{"compound": "tetragonal Nb4N3", "system": "Cd_{Nb} (5-fold site), 1/20 substitution", "method": "r2SCAN", "density of electronic states g(E) within roughly 0.4 eV on either side of the Fermi level [states/eV per atom]": 0.380}
{"compound": "orthorhombic Rh3CuAl4", "space_group": "Pmmm", "system": "Al_{Rh}[0] (site 1 of 2), 32 atoms per supercell", "method": "HSE06", "density of electronic states g(E) within roughly 0.4 eV on either side of the Fermi level [states/eV per atom]": 0.273}
{"compound": "trigonal Ni7Cu2", "space_group": "P-31m", "system": "V_{Cu}[0], 27 atoms per supercell", "method": "r2SCAN", "density of electronic states g(E) within roughly 0.4 eV on either side of the Fermi level [states/eV per atom]": 1.071, "spin polarization near the Fermi level [%]": -70.42, "total spin magnetic moment of the cell [μB]": 14.41, "largest single-site spin moment (m_max) [μB]": 0.791}
{"compound": "orthorhombic AgCu3Al12", "space_group": "Fmmm", "system": "Li_{Cu} (next to 4 Ag and 8 Al), 1/6 substitution", "method": "PBEsol", "remark": "doubtful: it relaxed to a cell whose proportions differ from the given one's by over 8%", "density of electronic states g(E) within roughly 0.4 eV on either side of the Fermi level [states/eV per atom]": 0.295}
{"compound": "orthorhombic Sr2AuZn4Sn3", "space_group": "C222", "system": "Co_{Zn} (site 2 of 3), 1/12 substitution", "method": "r²SCAN+rVV10", "density of electronic states g(E) within roughly 0.4 eV on either side of the Fermi level [states/eV per atom]": 0.327, "spin polarization near the Fermi level [%]": -4.14, "total spin magnetic moment of the cell [μB]": 1.935, "largest single-site spin moment (m_max) [μB]": 1.774}
{"compound": "monoclinic ordered In0.5Ga1.5NAs", "space_group": "Pm", "method": "BEEF-vdW", "density of electronic states g(E) within roughly 0.4 eV on either side of the Fermi level [states/eV per atom]": 0.099}
{"compound": "AlB2-type hafnium diboride", "method": "LDA+SOC", "density of electronic states g(E) within roughly 0.4 eV on either side of the Fermi level [states/eV per atom]": 0.094}
{"compound": "hexagonal Mg3AlB8", "space_group": "P6/mmm", "method": "LDA (VWN)", "density of electronic states g(E) within roughly 0.4 eV on either side of the Fermi level [states/eV per atom]": 0.189}
{"compound": "monoclinic Ta11Mo5", "space_group": "Pm", "system": "Mo_{Ta}[0] (site 2 of 8), 32 atoms per supercell", "method": "PBEsol", "density of electronic states g(E) within roughly 0.4 eV on either side of the Fermi level [states/eV per atom]": 0.955}
{"compound": "BaSrPtZn", "space_group": "R3m", "system": "neutral Ba-on-Sr antisite, 28-atom cell", "method": "PBEsol", "density of electronic states g(E) within roughly 0.4 eV on either side of the Fermi level [states/eV per atom]": 0.732}
{"compound": "cubic Zr6AuSn", "space_group": "Pm-3", "method": "vdW-DF-C09", "density of electronic states g(E) within roughly 0.4 eV on either side of the Fermi level [states/eV per atom]": 0.876}
{"compound": "rhombohedral Zr2AlC", "space_group": "R-3m", "system": "V_{Al}[0], 28 atoms per supercell", "method": "HSE06", "density of electronic states g(E) within roughly 0.4 eV on either side of the Fermi level [states/eV per atom]": 0.318}
{"compound": "hexagonal PdPtGe", "space_group": "P6_3mc", "method": "PBEsol", "density of electronic states g(E) within roughly 0.4 eV on either side of the Fermi level [states/eV per atom]": 0.341}
{"compound": "Al4Zr2C5", "space_group": "C2/m", "system": "S substituting for C (next to 6 Zr), 1 in 15", "method": "r2SCAN", "density of electronic states g(E) within roughly 0.4 eV on either side of the Fermi level [states/eV per atom]": 0.135}
{"compound": "monoclinic Ti3CN2", "space_group": "P2_1/m", "system": "Ge_{C}, 1/4 substitution", "method": "PBEsol", "density of electronic states g(E) within roughly 0.4 eV on either side of the Fermi level [states/eV per atom]": 0.382}
{"compound": "Sc5ZrIn4", "space_group": "P4/mmm", "method": "PBEsol", "density of electronic states g(E) within roughly 0.4 eV on either side of the Fermi level [states/eV per atom]": 0.866}